SnC₂O₆ (C222) / DFT-PBE / direction-averaged hole mass mh (harmonic mean) 2.462 m_0
ordered Ge₀.₁₂₅Si₀.₈₇₅ (P4̄m2), (001) plane strained biaxially by -2% / GFN1-xTB (tight binding) / wavenumber of the lowest-lying optical phonon at the Brillouin zone centre (negative if imaginary) 85.84 cm⁻¹
NaLiC2 (C2/c), +1.5% biaxial strain in the (001) plane, other dimensions held / PBE0@PBE / calculated E_gap 5.51 eV
La₄ZrSi₂O₁₂ (R3̄) / DFT-r2SCAN / cell volume per atom 11.8 Å³ per atom
ordered Sn₀.₁₂₅Si₀.₈₇₅ (Amm2) / DFT-r2SCAN / wavenumber of the lowest-lying optical phonon at the Brillouin zone centre (negative if imaginary) 67.43 cm⁻¹
hexagonal sodium antimonide / PET-OMAD-S (machine-learned potential) / isotropic shear modulus μ (Hill approximation) 12.77 GPa / isotropic Young's modulus in the Voigt–Reuss–Hill (VRH) scheme 31.44 GPa / elastic constant C11 41.81 GPa / elastic constant C12 13.85 GPa / elastic constant C13 4.66 GPa / elastic constant C33 45.71 GPa
TiGe₃C₄ (P3m1), using the TiSi₃C₄ cell parameters / DFT-PBE / calculated minimum direct band gap 1.456 eV
ordered In₀.₈Al₀.₂P (Cm) / DFT-PBEsol / ρ_calc 4.383 g cm⁻³ / mean nearest-neighbour distance 2.472 Å / unit-cell edge length a 13.58 Å / lattice parameter b 4.099 Å / unit-cell edge length c 10.03 Å / conventional-cell β 119.5 degrees
gallium bismuthide (GaBi) (R3̄m) / DFT-PBEsol / formation energy 0.15 eV/atom
ordered PbSe₀.₅Te₀.₅ (R3̄m) / DFT-PBE (remark: doubtful: it includes the strain energy of another functional's geometry) / formation energy -0.49 eV/atom
SrCrAlO₄ (C2) / PBE+U / magnetic moment 0.43 Bohr magnetons per atom
ordered AgIn₀.₅Ga₀.₅Te₂ (Fmm2) / DFT (LDA) / isotropic shear modulus μ (Hill approximation) 15.80 GPa / isotropic Young's modulus in the Voigt–Reuss–Hill (VRH) scheme 43.02 GPa / Voigt-Reuss-Hill Poisson ratio ν_VRH 0.362 / polycrystalline longitudinal sound velocity 3.431 km/s / transverse sound velocity vt of the polycrystalline aggregate 1.596 km/s / ΘD (elastic) 171.3 K
InAlN2 (P3m1), +2.25% uniaxial strain along [1-100] / PBE+D3(BJ) / electron band mass 0.15 m_0
In5P3As2 (R3m), +1% uniaxial strain along [0001] / DFT-PBEsol / average strain perpendicular to the loading direction -0.212 %
ZrSSe, sheet, on the lattice of TiSSe / DFT-HSE06 (remark: doubtful: this k-mesh is coarse for a metal) / WF 5.37 eV
ordered Sn₀.₅Ge₀.₂₅Si₀.₂₅O₂ (P2/m), (001) plane strained biaxially by +2.25% / DFT-PBE / electron band mass 0.19 m_0
In2Ga2AlSb5 (R3m), +1.5% biaxial strain in the (0001) plane, other dimensions held / MACE-MPA-0+D3(BJ) (machine-learned potential) / energy relative to the unstrained structure 5.024 meV per atom / mean biaxial stress (tension positive) 1.669 GPa
ordered Sr₀.₅Ca₀.₅CuO₂ (P4/mmm) / PW91 / density of states N(E) averaged over approximately EF ± 0.2 eV 0.178 states/eV per atom
iron selenide (FeSe) (R3̄m) / DFT-PBE / density of states N(E) averaged over approximately EF ± 0.4 eV 0.750 states/eV per atom / maximum spin magnetic moment on a single atom 2.744 μ_B
NbSTe, isolated sheet / DFT-PBE / density of states N(E) averaged over approximately EF ± 0.2 eV 1.142 states/eV per atom / in-plane ⟨Y2D⟩ 78.47 N/m
LiCdP (F-43m), on the lattice of LiZnP / DFT-PBEsol / direction-averaged hole mass mh (harmonic mean) 0.203 m_0
Mn₂SbBi (P6̄m2) / DFT-r2SCAN / density of states N(E) averaged over approximately EF ± 0.2 eV 0.388 states/eV per atom / average Fermi velocity 5.709 10⁵ m/s / spin polarisation near the Fermi level -4.51 % / maximum spin magnetic moment on a single atom 3.830 μ_B
MoSiC₂ (P6₃mc) / DFT-r2SCAN (remark: doubtful: it includes the strain energy of another functional's geometry) / formation energy 0.21 eV/atom
AuCuIn2O4 (C2/m), -1.6% uniaxial strain along [100] / DFT-PBEsol / longest In–neighbour distance in the first coordination sphere 2.190 Å / average strain perpendicular to the loading direction 0.717 %